Simulation summary

Mg + Ta system (two neutral atoms in free space), pair energy minus the sum of the isolated-atom energies, lowest state found by scalar-relativistic ωB97M-V (remark: not checked against measurements; lacks spin-orbit coupling, which matters here) → energy relative to the separated atoms at R = 2.6 Å 0.102 eV
F + In system (two neutral atoms in free space), pair energy minus the sum of the isolated-atom energies, lowest state found by scalar-relativistic CCSD(T) (remark: not checked against measurements) → energy relative to the separated atoms at R = 1.1 Å 42.87 eV, energy relative to the separated atoms at R = 1.2 Å 23.91 eV, energy relative to the separated atoms at R = 1.3 Å 11.87 eV, energy relative to the separated atoms at R = 1.4 Å 4.410 eV, energy relative to the separated atoms at R = 1.5 Å -0.125 eV, energy relative to the separated atoms at R = 1.6 Å -2.811 eV
an isolated pair of neutral Ti and Ir atoms, lowest electronic state found, relative to the separate atoms by scalar-relativistic PBE0 (remark: not checked against measurements; lacks spin-orbit coupling, which matters here) → energy relative to the separated atoms at R = 1.6 Å -0.395 eV, energy relative to the separated atoms at R = 1.8 Å -3.901 eV
Cd + Lu system (two neutral atoms in free space), pair energy minus the sum of the isolated-atom energies, lowest state found by scalar-relativistic MP2 (remark: not checked against measurements) → energy relative to the separated atoms at R = 1.5 Å 30.34 eV, energy relative to the separated atoms at R = 1.6 Å 20.76 eV, energy relative to the separated atoms at R = 1.8 Å 10.07 eV, energy relative to the separated atoms at R = 2 Å 4.963 eV, energy relative to the separated atoms at R = 2.2 Å 2.285 eV, energy relative to the separated atoms at R = 2.4 Å 0.894 eV
an isolated pair of neutral F and Al atoms, lowest electronic state found, relative to the separate atoms by scalar-relativistic LDA (remark: not checked against measurements) → energy relative to the separated atoms at R = 1.4 Å -6.530 eV
H + Zr system (two neutral atoms in free space), pair energy minus the sum of the isolated-atom energies, lowest state found by scalar-relativistic PBE0 (remark: not checked against measurements) → energy relative to the separated atoms at R = 0.6 Å 64.56 eV, energy relative to the separated atoms at R = 0.7 Å 38.50 eV, energy relative to the separated atoms at R = 0.8 Å 23.31 eV, energy relative to the separated atoms at R = 0.9 Å 14.09 eV, energy relative to the separated atoms at R = 1 Å 8.251 eV, energy relative to the separated atoms at R = 1.1 Å 4.415 eV
N + Sn system (two neutral atoms in free space), pair energy minus the sum of the isolated-atom energies, lowest state found by scalar-relativistic ωB97M-V (remark: not checked against measurements) → energy relative to the separated atoms at R = 1 Å 57.92 eV, energy relative to the separated atoms at R = 1.1 Å 35.61 eV, energy relative to the separated atoms at R = 1.2 Å 20.83 eV, energy relative to the separated atoms at R = 1.3 Å 11.18 eV, energy relative to the separated atoms at R = 1.4 Å 5.045 eV, energy relative to the separated atoms at R = 1.5 Å 1.299 eV
Ca + Y system (two neutral atoms in free space), pair energy minus the sum of the isolated-atom energies, lowest state found by scalar-relativistic r2SCAN (remark: not checked against measurements) → energy relative to the separated atoms at R = 2 Å 3.077 eV, energy relative to the separated atoms at R = 2.2 Å 1.404 eV, energy relative to the separated atoms at R = 2.4 Å 0.535 eV, energy relative to the separated atoms at R = 2.6 Å -0.028 eV, energy relative to the separated atoms at R = 2.8 Å -0.432 eV